Computed values

We ran RPBE on In in hcp Ru at the symmetric tilt grain boundary with boundary plane (10-12) and rotation axis [1-210] (one solute atom per 0.69 nm²) (remark: the same calculation in r2SCAN missed its lab check) and found that its minimum segregation energy over all sites, relative to a substitutional site in bulk Ru (negative if bound) is -0.67 eV.